{"formula": "Sr2Mg2Au", "sg": "Immm, orthorhombic", "case": "wavelength: 350, thickness: 10", "xc": "DFT (PBEsol)", "yellowness b*": 8, "chroma C*": 9, "share of sunlight that a flat surface absorbs [%]": 29, "transmittance of daylight through a film 10 nm thick [%]": 47, "width of the hyperbolic range of photon energy [eV]": 0.00, "contrast of the reflectance between polarisations at 350 nm [points]": 15}
{"formula": "Sr2Cd2P2Te", "sg": "R-3m, rhombohedral", "xc": "r²SCAN+rVV10", "magnetic moment [μB per atom]": 0.00}